Calculated properties

At the r²SCAN level, TiV$_{2}$O$_{7}$ (Pa$\bar{3}$) (window: 700 1400) shows a Raman shift of the strongest line from 700 to 1400 cm⁻¹ of 744 1/cm, a Raman efficiency of the most intense line between 700 and 1400 cm⁻¹ of 2310.3 10⁻⁹ per cm and steradian, a total Raman scattering efficiency in the 700–1400 cm⁻¹ range (excluding LO modes) of 2939.3 10⁻⁹ per cm and steradian, an area of the dominant Raman band in the 700–1400 cm⁻¹ window normalised to the whole-spectrum area of 55 % and a maximum phonon frequency ω$_{max}$ at the Gamma point (no NAC) of 1050 1/cm.